DFT results

We ran DFT (PBE) on a (110)-oriented surface of CsKSnCl<sub>6</sub> in No. 216 (film 7.4 angstroms in thickness) and found that its avg. NN distance r<sub>NN</sub> is 2.681 Å, its slab thickness between the outermost nuclei is 6.838 Å and its minimum nearest-neighbour distance is 2.445 Å. When a (110)-oriented surface of CoFe in No. 67 (film 9.1 angstroms in thickness) is calculated with DFT (PBEsol), the avg. NN distance r<sub>NN</sub> is 2.350 Å, the slab thickness between the outermost nuclei is 7.802 Å and the minimum nearest-neighbour distance is 2.321 Å. We ran DFT (PBE) on the (100) surface of ZrTiO4 in I-4m2 (7.8 Å film) and found that its avg. NN distance r<sub>NN</sub> is 1.918 Å, its slab thickness between the outermost nuclei is 6.645 Å and its minimum nearest-neighbour distance is 1.776 Å. When the (010) surface of Na2CoSnO4 in C2/m (7.9 Å film) is calculated with DFT (PBE), the avg. NN distance r<sub>NN</sub> is 2.065 Å, the slab thickness between the outermost nuclei is 6.421 Å and the minimum nearest-neighbour distance is 1.795 Å. We ran PBE+D3(BJ) on a sheet of Zr2SSe2Te in Pm (2 layers) and found that its avg. NN distance r<sub>NN</sub> is 2.648 Å, its thickness d from the bottommost to the topmost atom is 9.791 Å and its average spacing between adjacent layers is 6.265 Å. When a (110)-oriented surface of CsSc<sub>3</sub>Au<sub>2</sub>Te<sub>6</sub> in No. 12 (film 12.0 angstroms in thickness) is calculated with DFT-LDA, the avg. NN distance r<sub>NN</sub> is 2.802 Å, the slab thickness between the outermost nuclei is 12.20 Å and the minimum nearest-neighbour distance is 2.580 Å. When a (11-20)-oriented surface of Zn<sub>4</sub>SSe<sub>2</sub>Te in No. 156 (film 4.1 angstroms in thickness) is calculated with DFT (PBE), the avg. NN distance r<sub>NN</sub> is 2.378 Å, the slab thickness between the outermost nuclei is 2.916 Å and the minimum nearest-neighbour distance is 2.271 Å. When a (100)-oriented surface of trirutile MgTa<sub>2</sub>O<sub>6</sub> (film 4.8 angstroms in thickness) is calculated with DFT (PBE), the avg. NN distance r<sub>NN</sub> is 1.893 Å, the slab thickness between the outermost nuclei is 4.452 Å and the minimum nearest-neighbour distance is 1.826 Å. We ran DFT (PBEsol) on a (001)-oriented film of CuAuSn (~13 Å thick ({001} of the parent tetragonal lattice), outermost Sn replaced by Pb) and found that its avg. NN distance r<sub>NN</sub> is 2.703 Å, its thickness d from the bottommost to the topmost atom is 11.09 Å and its nearest-neighbor distance between a substituted site and the rest of the film is 2.972 Å. When a (100)-oriented surface of CoNi<sub>2</sub>Si<sub>6</sub> in No. 139 (film 7.6 angstroms in thickness) is calculated with DFT (PBEsol), the avg. NN distance r<sub>NN</sub> is 2.301 Å, the slab thickness between the outermost nuclei is 5.790 Å and the minimum nearest-neighbour distance is 2.256 Å. When a (001)-oriented surface of Ta<sub>2</sub>NbC<sub>3</sub> in No. 71 (film 9.4 angstroms in thickness) is calculated with DFT (PBEsol), the avg. NN distance r<sub>NN</sub> is 2.162 Å, the slab thickness between the outermost nuclei is 7.919 Å and the minimum nearest-neighbour distance is 2.089 Å. We ran DFT (PBE) on a (100)-oriented surface of Sr<sub>2</sub>TiSnO<sub>6</sub> in No. 87 (film 8.5 angstroms in thickness) and found that its avg. NN distance r<sub>NN</sub> is 2.055 Å, its slab thickness between the outermost nuclei is 7.899 Å and its minimum nearest-neighbour distance is 1.767 Å. When a (100)-oriented surface of Sc<sub>3</sub>Al<sub>2</sub>N<sub>5</sub> in No. 12 (film 13.9 angstroms in thickness) is calculated with DFT (PBE), the avg. NN distance r<sub>NN</sub> is 2.039 Å, the slab thickness between the outermost nuclei is 13.17 Å and the minimum nearest-neighbour distance is 1.857 Å. We ran r2SCAN+rVV10 on a freestanding sheet of α-SnO (thickness 1 layer) and found that its avg. NN distance r<sub>NN</sub> is 2.221 Å, its thickness d from the bottommost to the topmost atom is 2.363 Å and its a-axis length is 3.760 Å. We ran DFT (PBE) on a (10-10)-oriented surface of MgAl in No. 166 (film 4.4 angstroms in thickness) and found that its avg. NN distance r<sub>NN</sub> is 2.886 Å, its slab thickness between the outermost nuclei is 3.389 Å and its minimum nearest-neighbour distance is 2.876 Å. We ran DFT (PBE) on a (001)-oriented surface of beta-FeB in No. 62 (film 6.0 angstroms in thickness) and found that its avg. NN distance r<sub>NN</sub> is 1.897 Å, its slab thickness between the outermost nuclei is 4.916 Å and its minimum nearest-neighbour distance is 1.670 Å. We ran DFT (PBEsol) on a (001)-oriented surface of RhCo<sub>2</sub> in No. 71 (film 7.7 angstroms in thickness) and found that its avg. NN distance r<sub>NN</sub> is 2.448 Å, its slab thickness between the outermost nuclei is 6.094 Å and its minimum nearest-neighbour distance is 2.439 Å. When a (11-20)-oriented surface of MgGeN<sub>2</sub> in No. 156 (film 12.8 angstroms in thickness) is calculated with DFT (PBEsol), the avg. NN distance r<sub>NN</sub> is 1.860 Å, the slab thickness between the outermost nuclei is 11.79 Å and the minimum nearest-neighbour distance is 1.731 Å. When a (11-20)-oriented surface of InBNSb in No. 156 (film 5.4 angstroms in thickness) is calculated with DFT (PBEsol), the avg. NN distance r<sub>NN</sub> is 1.812 Å, the slab thickness between the outermost nuclei is 4.174 Å and the minimum nearest-neighbour distance is 1.368 Å. We ran rev-vdW-DF2 on a sheet of Tl4O3 in P21/m (2 layers) and found that its avg. NN distance r<sub>NN</sub> is 2.379 Å, its thickness d from the bottommost to the topmost atom is 18.00 Å and its average spacing between adjacent layers is 10.41 Å. When a (11-20)-oriented surface of SrMgCuSb<sub>2</sub> in No. 156 (film 4.4 angstroms in thickness) is calculated with DFT (PBEsol), the avg. NN distance r<sub>NN</sub> is 2.705 Å, the slab thickness between the outermost nuclei is 2.952 Å and the minimum nearest-neighbour distance is 2.558 Å. We ran DFT (PBEsol) on a (0001)-oriented surface of alpha-quartz GeO<sub>2</sub> (film 5.7 angstroms in thickness) and found that its avg. NN distance r<sub>NN</sub> is 1.700 Å, its slab thickness between the outermost nuclei is 4.826 Å and its minimum nearest-neighbour distance is 1.631 Å. When a (100)-oriented surface of Ca<sub>2</sub>CuO<sub>2</sub>Cl<sub>2</sub> in No. 139 (film 3.8 angstroms in thickness) is calculated with DFT-LDA, the avg. NN distance r<sub>NN</sub> is 2.233 Å, the slab thickness between the outermost nuclei is 3.517 Å and the minimum nearest-neighbour distance is 1.893 Å. When the (100) surface of Zn5SSe4 in I-4m2 (7.9 Å film) is calculated with DFT (PBEsol), the avg. NN distance r<sub>NN</sub> is 2.361 Å, the slab thickness between the outermost nuclei is 6.489 Å and the minimum nearest-neighbour distance is 2.272 Å.